rev-vdW-DF2 predicts that the reaction CH3CH2CH3* → CH3CHCH3* + H* on Si-terminated tetragonal WSi2(112) (remark: not checked against measurements) has a ΔrE for separately adsorbed species of -0.88 eV.
r2SCAN predicts that a Zn atom (neighbours O at 1.90, 1.90 and 2.07 Å; nearest metal In at 2.89 Å; 2.14 Å from the defect) at an O vacancy (charge +1; the missing O was bonded to 1 In, 1 Ga and 1 Zn; nearest metals In at 1.5 Å, Zn at 2.1 Å, Zn at 2.8 Å, Ga at 3.2 Å and Ga at 3.4 Å) in amorphous 4:2:3 indium-gallium-zinc oxide (remark: not checked against measurements; a learned potential made the glass; the isotropic part lacks core polarization; this form is never the stable one in HSE06) has an isotropic ⁶⁷Zn hyperfine coupling constant of 54.5 MHz, a principal ⁶⁷Zn hyperfine coupling constant of smallest magnitude of 48.6 MHz, a ⁶⁷Zn hyperfine tensor eigenvalue of second-largest magnitude of 51.7 MHz and a ⁶⁷Zn hyperfine tensor eigenvalue of greatest magnitude of 63.3 MHz.
HSE06 on r2SCAN geometries gives an O atom (bonded to 2 In and 1 Ga; 1.81 Å from the defect) at interstitial H (charge -1; as a hydroxyl; nearest metals Ga at 2.4 Å, Ga at 2.5 Å, Zn at 2.5 Å, Zn at 3.2 Å and In at 3.4 Å) in low-density amorphous InGaZnO4 (4.75 g/cm³) (remark: such values missed their lab check; a learned potential made the glass; metals trap two of the electrons, and in HSE06 such forms are almost never as stable as charge +1; includes a lasting rearrangement of the glass; the sign means little, as η is near 1) a ¹⁷O NMR quadrupolar coupling parameter C_Q of 2.89 MHz.
r2SCAN-D4/SMD//B3LYP-D4 gives the aqueous cleavage of the Si-Si bond of Si(OH)3-SiH3 (a cluster model of silicon) by HF2⁻ (2 further explicit waters, etchant at 1 mol/L, associative path) (remark: this method missed its lab check; the change with temperature is unreliable) a log10 of the Eyring rate constant per bond (s⁻¹) at 80 °C and 1 M etchant of 3.8.
r2SCAN-D4//ωB97X-D3(BJ) predicts that the gas-phase dissociation GaCl(AsH3) → GaCl + AsH3 (remark: not checked against measurements) has a BDE(0 K) of 0.12 eV.
transition-state theory on rev-vdW-DF2//r2SCAN+rVV10 gives the reaction Mo(MeCp)(CO)2(NO) → Mo(MeCp)(CO)(NO)* + CO* (Mo(MeCp)(CO)2(NO) = dicarbonyl(methylcyclopentadienyl)(nitrosyl)molybdenum) on pristine W(110) (1.13 nm² cell, gas at 10 Pa) (remark: this method missed its lab check on sticking probabilities; the adsorbed molecule has a nearly broken bond; the product can fall back, so it assumes a further step that takes 1 s; with estimated vibrations) a base-10 logarithm of the per-site net rate in s⁻¹ at 150 °C, assuming no competing reactions of -1.2, a base-10 logarithm of the per-site net rate in s⁻¹ at 250 °C, assuming no competing reactions of -1.0, a base-10 logarithm of the per-site net rate in s⁻¹ at 350 °C, assuming no competing reactions of -0.9 and a base-10 logarithm of the per-site net rate in s⁻¹ at 450 °C, assuming no competing reactions of -0.9.
HSE06 predicts that the (v_Al + Cl_O) complex in sapphire (Al2O3) (charge -1, spin 1/2, about C1 symmetry, nucleus: O with 4 Al at 1.85 to 2.08 Å, 2.31 Å from the atom with the most spin) has a ¹⁷O isotropic hyperfine coupling constant of -28.7 MHz, an axial component of the ¹⁷O hyperfine tensor, (A∥ − A_iso)/2 of -19.6 MHz, a CQ(¹⁷O) of 3.10 MHz, a quadrupolar asymmetry parameter ηQ of 0.53, a Voronoi spin population of the atom of 0.111 electrons and a s-projected spin magnetization within the atom's PAW sphere of 0.004 electrons.
DD-PBE0 on r2SCAN geometries predicts that an extra Ru atom in amorphous AlN (charge +3, Fermi level at mid-gap, mean over cells' lowest sites) (remark: not checked against measurements; a learned potential made the glass; charge or spin leaves the guest in some cells) has a solution energy with a gas-phase Ru atom as reference of -0.90 eV.
rev-vdW-DF2 predicts that an adlayer of (CH3)3CN on Al-terminated Al3Ta(110) (1.86 nm² cell) (remark: lies above a mixture of thinner and denser layers in rev-vdW-DF2) has a φ (coverage 3.8 nm⁻²) of 2.98 eV.
rev-vdW-DF2 gives the reaction CH2CHCHCCCH2* → CH2CCCHCHCH* + H* on Al/Ir-terminated IrAl(110) (remark: not checked against measurements) a ΔrE for separately adsorbed species of -0.02 eV.
PBE0-D3(BJ) predicts that the gas-phase reaction tmeda → CH3N(CH3)CH2CH2 + N(CH3)2 (tmeda: tetramethylethylenediamine) (remark: not checked against measurements) has a 298 K enthalpy of reaction of 306.9 kJ mol⁻¹ and an entropy of reaction at 298 K and 1 bar of 220 J/(mol K).
r2SCAN predicts that a Mn_i center in ZrO2 (P4_2/nmc, No. 137) (remark: a lower state may be missing; this charge state isn't settled) has an on-site magnetic moment of Mn in the +7 charge state, integrated over the PAW sphere of 2.34 μ_B, an on-site magnetic moment of Mn in the +6 charge state, integrated over the PAW sphere of 2.71 μ_B, an on-site magnetic moment of Mn in the +4 charge state, integrated over the PAW sphere of 2.67 μ_B, an on-site magnetic moment of Mn in the +3 charge state, integrated over the PAW sphere of 1.85 μ_B, an on-site magnetic moment of Mn in the +1 charge state, integrated over the PAW sphere of 3.75 μ_B and an on-site magnetic moment of Mn in the 0 charge state, integrated over the PAW sphere of 3.14 μ_B.